Simulation summary

* aluminium antimonide, H_Sb: r2SCAN+rVV10 with HSE06 band edges (remark: spin-orbit coupling matters here, and is left out; a charge may not be stable) (-1/0) acceptor level above the valence band 0.96 eV, (-1/0) acceptor level below the conduction band 0.80 eV, (-2/-1) double acceptor level above the valence band 1.03 eV, (-2/-1) double acceptor level below the conduction band 0.73 eV
* otherwise H-terminated Si0.25Ge0.75(001)-(2×1), band of the antisymmetric deformation of SiH3 bonded to Si (4 modes per cell) at the reacting site after the step Si2H6(g) → SiH3* + SiH3* (at the two atoms of one dimer (bare Si and bare Si)), slab model with a cell area of 2.5 nm²: GGA-PBEsol (remark: the product may have lower forms) intensity-weighted average harmonic wavenumber 885 cm⁻¹
* Cl⁻ production by DEA to gas-phase CrO2Cl2 with CrO2Cl as the neutral fragment: ωB97M-V//ωB97X-D3(BJ) (remark: not checked against measurements; unsure, as CCSD(T) disagrees; the double hybrid and the other functionals disagree) thermochemical onset at 0 K -0.85 eV
* wurtzite beryllium monoxide, Ni_i: DD-RSH-CAM (remark: a lower state may be missing; this method missed its lab check on levels) ZPL for capture of a valence-band hole (initial charge state +1) 6.17 eV, Franck–Condon relaxation energy on hole trapping by the +1 charge state 1.54 eV, mean phonon energy ħω for hole capture at q = +1 108 meV, lower bound to the Huang-Rhys S factor for hole capture at a centre in charge state +1 14.2, crossing-point barrier for nonradiative multiphonon hole capture by the center in charge state +1 3.49 eV, free-to-bound emission peak (radiative hole capture, initial q = +1) 4.63 eV
* gas-phase oxidative addition Ir(hfac)(CO) + NH3 → IrH(hfac)(NH2)(CO), hfac: hexafluoroacetylacetonate: transition-state theory with Eckart tunneling on ωB97M-V//ωB97X-D3(BJ) (remark: this method missed its lab check on rates; in ωB97M-V at 300 °C it's limited by collisions, so only an upper bound; overstated, as the saddle lies below the reactants; may be far slower at low pressure; the pair may be trapped as a complex) log10 of the fraction of collisions leading to reaction at 100 °C (high-pressure limit) 0.0, log10 of the fraction of collisions leading to reaction at 200 °C (high-pressure limit) 0.0, log10 of the fraction of collisions leading to reaction at 300 °C (high-pressure limit) 0.0, log10 of the fraction of collisions leading to reaction at 400 °C (high-pressure limit) -0.1
* gas-phase reaction AlMe2(iPr-amd) → AlMe2 + iPr-amd, iPr-amd: N,N'-diisopropylacetamidinato: PBE0-D3(BJ) Al-N bond length to the leaving ligand in the reactant 1.940 Å, total WMBO to the leaving ligand 1.00, QTAIM charge of the leaving ligand in the reactant -0.82 e, unrelaxed electronic dissociation energy 539 kJ mol⁻¹
* amorphous In-Ga-Zn-O (In:Ga:Zn = 1:4:1), O atom (bonded to 3 Ga; 3.98 Å from the defect) at an O vacancy (charge 0; the missing O was bonded to 1 In and 1 Ga; nearest metals Ga at 1.6 Å, In at 1.7 Å, Ga at 2.8 Å, Zn at 3.0 Å and Ga at 3.7 Å): LAK on r2SCAN geometries (remark: such values missed their lab check; a learned potential made the glass) ¹⁷O quadrupolar coupling constant C_Q 4.97 MHz
* SiI4 adsorbate on dimerized Si0.5Ge0.5(100), 2×1 reconstruction, every dimer atom carrying exactly one H, intact molecule, surface coverage 0.82 nm^-2: r2SCAN+rVV10 (remark: one random arrangement of the alloy) net QTAIM charge of the adsorbate 0.02 e, adsorption-induced change in vacuum level, ΔE_vac -0.06 eV
* monoclinic zirconium(IV) oxide, V_O–F_O pair, charge 0, spin 1/2, on the O site with 4 Zr at a mean 2.21 Å and the O site with 3 Zr at a mean 2.09 Å, about C1 symmetry, nucleus: Zr with 5 O at 2.11 to 2.23 Å and 1 F at 2.23 Å, with the most spin: r2SCAN on HSE06 geometries (remark: hardly checked against measurements for such a metal; the orbital term is left out, and may be large; the isotropic part lacks core polarization; in a test radical the isotropic part was over 25% off the all-electron value) Zr-91 spin-dipolar hyperfine constant A_dip (A∥ = A_iso + 2A_dip) -9.88 MHz
* polar orthorhombic hafnium(IV) oxide (#29), Si_Hf–F_O pair, most favourable atomic arrangement for each defect charge: DD-r2SCAN (remark: not checked against measurements) lowest principal value of the force dipole tensor at defect charge q = +1, Fermi level at the top of the valence band (positive when it dilates the crystal) -1.1 eV, elastic dipole P_mid (intermediate eigenvalue, positive for outward expansion of the crystal), charge +1, EF = VBM 9.3 eV, largest principal value of the elastic dipole tensor in charge state +1 with the Fermi level at the VBM (positive for lattice expansion) 9.6 eV
* bare Co(0001) surface, C atom (bonded to 2 O and C) of intact adsorbed acetic acid, coverage = 1.19/nm2: PBEsol ΔSCF on r2SCAN+rVV10 geometries carbon 1s electron binding energy below the Fermi level after calibration against a single experimental peak 287.49 eV
* Ir(111) with a quarter monolayer of O adsorbed at fcc hollows in a (2×2) pattern, Cl atom (in Cl3Si; bonded to Si, and to Ir of the surface) of reacted SiCl4 (split into Cl3Si (on Ir and O) and Cl (on Ir)), coverage = 0.98/nm2: r2SCAN on r2SCAN+rVV10 geometries (remark: other products may be lower) initial-state Bader charge of Cl (no core hole) -0.63 e, Bader charge on core-ionised Cl, counting the hole's positive charge -0.06 e, Bader electrons gained by the adsorbate upon core-hole creation (overestimates the charge transfer) 0.47
* clean TiN(100), MoO2Br2 adsorbed on a full inhibitor layer of aniline (bound by aniline → C6H6N* + ½ H2; 4.5 per nm²), less one molecule per cell,, 1.78 nm² periodic slab model: transition-state theory on rev-vdW-DF2//r2SCAN+rVV10 (remark: not checked against measurements; with estimated vibrations) Arrhenius activation energy Ea,des for desorption of the intact molecule, T = 400 °C 3.32 eV, log10[k_des,mol (s⁻¹)] at 250 °C -12.9, log10[k_des,mol (s⁻¹)] at 400 °C -5.8, log10[k_des,mol (s⁻¹)] at 550 °C -1.2
* an isolated pair of neutral Rb and Ru atoms, lowest electronic state found, positive if the Ru end is positive: scalar-relativistic r2SCAN dipole moment with the atoms 2.2 Å apart -5.97 D, dipole moment with the atoms 2.4 Å apart -6.34 D, dipole moment with the atoms 2.6 Å apart -6.78 D
* bare Mo(110), bis(ethylbenzene)molybdenum adsorbed on a full inhibitor layer of (dimethylamino)trimethylsilane (bound by SiMe3(NMe2) → SiC5H14N* + ½ H2; 2.0 per nm²), 1.54 nm² cell: r2SCAN+rVV10 (remark: not checked against measurements; a structure isn't fully relaxed) energy change on adsorption of the intact molecule (negative if bound) -0.75 eV
* vitreous Al2O3, reaction Al-O + H2O → Al-OH + H-O of one molecule with one Al-O bond, for one representative 1.78 Å Al–O bond, attacked Al coordinated by 5 O, leaving O by 3 Al, at 129° and 136° to the breaking bond: PBE0-D3(BJ) on r2SCAN+rVV10 geometries (remark: barely checked against measurements; a learned potential made the glass; other bonds change too; probably about 0.2 eV too low, to judge by coupled cluster on molecules; the search is unsure in glasses with a metal; the attacked bond doesn't fully break; a higher saddle may lie on the way) saddle-point energy (isolated molecule + pristine glass taken as zero) 1.59 eV
* gas-phase reaction Al(CH3)ClF → AlCl + CH3F: ωB97M-V//PBE0-D3(BJ) (remark: this method missed its lab check on main-group barriers; the program warned about an electronic state) transition-state enthalpy relative to reactants at 298 K, one step 434.0 kJ mol⁻¹
* Sc/V co-doped tetragonal ZrO2 (P42/nmc) with 6.25% Sc and 6.25% V on the cation sites, zero external stress, random alloy modelled by one Zr28Sc2V2O64 SQS: HSE06 hybrid DFT (remark: not checked against measurements; the tetragonal cell is distorted, and is tetragonal only on average; the cell is held, and may deform if free) tr(ε∞)/3 4.74
* scandium-doped zinc blende GaN, 25 at.% on the cation sublattice, zero external stress, random alloy modelled by one Ga36Sc12N48 SQS: r2SCAN+rVV10 Ga effective coordination number 4.0, d_mean(Ga), bond length 1.958 Å, Sc effective coordination number 4.0, d_mean(Sc), bond length 2.069 Å, N effective coordination number 3.9, d_mean(N), bond length 1.980 Å
* gas-phase dissociative electron attachment e⁻ + GaMe2(dmp) → GaMe2 + dmp⁻, dmp: 3-dimethylaminopropyl: B2GP-PLYP-D3(BJ)//ωB97X-D3(BJ) (remark: not checked against measurements) thermochemical onset at 0 K 3.95 eV
* amorphous InGaZnO4 (cooled at 270 K/ps), O atom (bonded to 1 Ga and 2 Zn; 3.02 Å from the defect) at interstitial H (charge +1; as a hydroxyl; nearest metals Zn at 2.4 Å, Zn at 2.5 Å, Ga at 2.6 Å, In at 2.8 Å and Zn at 2.8 Å): r2SCAN meta-GGA (remark: such values missed their lab check; a learned potential made the glass; includes a lasting rearrangement of the glass) ¹⁷O quadrupolar coupling constant C_Q 5.53 MHz, η (EFG) 0.31
* breaking of the Ge-O bond in a cluster model of GeO2, Ge(OH)3-OGeH3, by HF with H3O⁺ participation in the aqueous phase, 3 extra explicit H2O, [preassociated etchant] = 1 M, associative mechanism: r2SCAN-D4/SMD//B3LYP-D4 (remark: this method missed its lab check) ΔG of the reactant complex vs. separated reactants (25 °C) 15.6 kJ mol⁻¹, Gibbs free energy of the first transition state (Ge-F bond formation and 2 H transfers) relative to the separated reactants at 25 °C 31.0 kJ mol⁻¹, free energy of intermediate 1 (adduct) at 25 °C with respect to the separated reactants 4.5 kJ mol⁻¹, ΔG(separated reactants → TS2) at 25 °C with 2 H transfers in TS2 8.2 kJ mol⁻¹, Gibbs free energy of the second intermediate (adduct) relative to the separated reactants at 25 °C 0.3 kJ mol⁻¹, ΔG(TS3, Ge–O cleavage) vs. separated reactants at 25 °C 25.7 kJ mol⁻¹
* clean AlN(10-10), O atom (in ClMoO2; bonded to Mo, and to Al of the surface) of the adsorbed product of the step MoO2Cl2 → MoO2Cl* + Cl*, coverage = 1.08/nm2: HSE06 ΔSCF on r2SCAN+rVV10 geometries (remark: not checked against measurements; the product may have lower forms) O 1s core-level shift with respect to Mo-bound O in gaseous MoO2Cl2 -2.81 eV
* Si-Si cleavage reaction between F⁻(aq) and the Si(OH)3-SiH3 cluster model of silicon, extra explicit waters: 6, etchant: 1 M, mechanism: associative: ωB97M-V/SMD//B3LYP-D4 (remark: this method missed its lab check) maximum Gibbs energy rise from the reactants or any minimum to a later transition state at 25 °C 39.4 kJ mol⁻¹, log10 of the per-bond transition state theory rate in s⁻¹ at 25 °C in 1 M etchant 5.9, Eyring log(k2/M⁻¹ s⁻¹) per bond at 25 °C and infinite dilution 5.9
* surface reaction SiHCl3_ads → SiCl3_ads + H_ads on single-crystal Rh(111): harmonic transition-state theory on rev-vdW-DF2 (remark: this method missed its lab check on barriers; it probably has a faster way to split; no saddle, as the path falls straight to the products) log10 of the forward rate constant in s⁻¹ at 200 °C 11.0, log10 of the forward rate constant in s⁻¹ at 300 °C 11.2, log10 of the forward rate constant in s⁻¹ at 400 °C 11.4, log10 of the reverse rate coefficient in s⁻¹ per surface site at 300 °C, for unit coverages of the reacting species -4.1, log10 of the reaction probability per incident gas molecule at 300 °C -0.4
* the reaction Si2H6* → SiH3SiH2* + H* on Si-terminated Mo5Si3(110): harmonic transition-state theory on optB88-vdW//rev-vdW-DF2 (remark: the same calculation in rev-vdW-DF2 missed its lab check on barriers; it probably has a faster way to split; no saddle, as the path falls straight to the products; a reactant or product has no intact minimum) log10 of the reverse rate coefficient in s⁻¹ per surface site at 300 °C, for unit coverages of the reacting species 5.3
* rutile SnO2 (P42/mnm), N on O's site next to a vacancy of O, charge +2, spin 1/2, about C2v symmetry, nucleus: O with 3 Sn at 2.04 to 2.11 Å, 2.85 Å from the atom with the most spin, mean of 4 alike: HSE06 hybrid DFT ¹⁷O principal hyperfine coupling constant (smallest in magnitude) 1.27 MHz, ¹⁷O principal hyperfine coupling constant (middle by magnitude) 2.26 MHz, ¹⁷O A-tensor eigenvalue of largest magnitude -8.35 MHz, core contribution to the ¹⁷O Fermi contact term 2.10 MHz
* gas-phase dissociation Al(iPr)2 → Al(iPr) + iPr: ωB97M-V//ωB97X-D3(BJ) (remark: not checked against measurements) bond dissociation energy D_0 1.34 eV
* cyclo[CH(CH3)CH2CH2CH2CH2] adsorbed on Pt(111): rev-vdW-DF2 adsorption-induced change in zero-point energy -0.08 eV, net atoms-in-molecules (AIM) charge of the adsorbate 0.11 e, ΔΦ_ads at an area of 1.29 nm² per adsorbate -0.62 eV, largest harmonic frequency of the adsorbed species 2997 cm⁻¹
* WBr5⁻ formation by electron attachment to gas-phase WBr6 with loss of a neutral bromine atom: ωB97M-V//ωB97X-D3(BJ) (remark: not checked against measurements; far from the other functionals) thermochemical onset at 0 K -2.77 eV
* Ta-Be compound Ta3Be2 (#127), DFT-r2SCAN optimised crystal structure: PBEsol + Boltzmann transport with a constant relaxation time (remark: the same calculation in r2SCAN missed its lab check on Hall coefficients for a constant mean free path) low-field Hall coefficient R0 for H ∥ a at T = 295 K 0.531 ×10⁻¹⁰ m³/C, low-field ordinary RH (295 K, H ∥ c) 1.67 ×10⁻¹⁰ m³/C, ordinary Hall effect (OHE) coefficient averaged over orientations at 295 K (weak field, negative for electrons) 0.909 ×10⁻¹⁰ m³/C
* MoO2Cl2 adsorbed on hydroxylated anatase TiO2(001), with 4.7 terminal OH per nm², coverage 0.78 per nm², intact: RPBE-D3//r2SCAN+rVV10 (remark: not checked against measurements; distant slab atoms move, so it may depend on the cell's size; the real surface's reconstruction is left out) binding energy to the surface (negative if bound) -0.74 eV